Simulation summary

When interstitial oxygen close to the interface between Al2O3 and GaN(0001) (5.1 Å into amorphous Al2O3 from interface 2 (N face, (000-1), of GaN against Al2O3), bonded to 2 Al + 1 O at charge 0 and to 3 Al at charge -2) is calculated with TASK (remark: one site in one model; the defect moves or rebonds away from this site; its depth differs with its charge; the same calculation in HSE06 missed its lab check), the spacing of the (q/q−1) and (q+1/q) charge transition levels, U_eff = ε(q/q−1) − ε(q+1/q), at q = -1 is -0.52 eV.
We ran HISS on an O vacancy near the interface of Si2N2O on Si(001) (0.3 Å into the amorphous Si2N2O from interface 1, at a site bonded to 2 Si) (remark: one site in one model; includes a wider rearrangement of the stack; the carrier is trapped on other atoms nearby; not converged with the cell's size; the same calculation in HSE06 missed its lab check) and found that its spacing of the (q/q−1) and (q+1/q) charge transition levels, U_eff = ε(q/q−1) − ε(q+1/q), at q = +1 is -0.36 eV.
When interstitial oxygen near the interface of SiO2 on Si3N4 (site in a-Si3N4 at 1.5 Å from interface no. 2, coordinated by 3 Si in the +2 state and by 2 Si in the -2 state) is calculated with DFT-HSE06 (remark: one site in one model; includes a wider rearrangement of the stack; the defect moves or rebonds away from this site; its depth differs with its charge; this method missed its lab check), the spacing of the (q/q−1) and (q+1/q) charge transition levels, U_eff = ε(q/q−1) − ε(q+1/q), at q = 0 is 2.07 eV.
We ran HSE06 (relaxed in HSE06) on an interstitial O2 molecule in 1:1:2 amorphous In-Ga-Zn oxide (ratio In:Ga:Zn) (at a site beside a void where it rests at charge 0 as a triplet O2 molecule, with O bonded to Zn at 2.38 Å, Zn at 2.41 Å, and O bonded to no metal) (remark: a learned potential made the glass; not checked against measurements, and a related check on crystals missed; one site in one model) and found that its effective correlation energy U_eff is -0.12 eV.
When silicon on the hafnium site near the interface of o-Hf0.5Zr0.5O2(100) on a-SiO2 (o-Hf0.5Zr0.5O2, d = 6.3 Å from interface 1, 7 O neighbours) is calculated with DFT-r2SCAN (remark: one site in one model; the same calculation in HSE06 missed its lab check), the spacing of the (q/q−1) and (q+1/q) charge transition levels, U_eff = ε(q/q−1) − ε(q+1/q), at q = 0 is 3.98 eV and the spacing of the (q/q−1) and (q+1/q) charge transition levels, U_eff = ε(q/q−1) − ε(q+1/q), at q = -1 is -0.05 eV.
When extra O atom at an interstitial site near the amorphous HfO2/amorphous InGaZnO4 interface (in a-HfO2, 0.0 Å from interface 1, bonded to 2 O when q = +2 and to 1 Ga + 1 Hf + 1 Zn when q = -2) is calculated with HISS (remark: one site in one model; includes a wider rearrangement of the stack; the defect moves or rebonds away from this site; its depth differs with its charge; the same calculation in HSE06 missed its lab check), the spacing of the (q/q−1) and (q+1/q) charge transition levels, U_eff = ε(q/q−1) − ε(q+1/q), at q = +1 is 0.14 eV.
When Ga vacancy near the pseudomorphic Al0.5Ga0.5N/GaN(0001) interface (4.2 Å deep in GaN from interface 2, the N-polar (000-1) face of GaN in contact with Al0.5Ga0.5N, 4-fold N coordinated) is calculated with DFT-HSE06 (remark: one site in one model; a broken-symmetry spin state; this method missed its lab check), the spacing of the (q/q−1) and (q+1/q) charge transition levels, U_eff = ε(q/q−1) − ε(q+1/q), at q = 0 is 0.69 eV.
We ran HISS on an O vacancy near the interface of SiO2 on Si0.5Ge0.5(001) at its own lattice constant (3.1 Å from interface 1 in a-SiO2, coordinated by 2 Si) (remark: one site in one model; not converged with the cell's size; the same calculation in HSE06 missed its lab check) and found that its spacing of the (q/q−1) and (q+1/q) charge transition levels, U_eff = ε(q/q−1) − ε(q+1/q), at q = +1 is -1.99 eV.